Simulation summary

Task: estimate the r2SCAN with HSE06 band edges result for Zr substituting for La (Zr_La) in orthorhombic La2NBr2F [Ibam] (in the growth that favours it most) (remark: further charges may be stable).
Answer: formation energy in the +1 charge state with the Fermi level at the valence band maximum -0.92 eV, formation energy in the 0 charge state with the Fermi level at the valence band maximum 2.08 eV and formation energy in the -1 charge state with the Fermi level at the valence band maximum 6.44 eV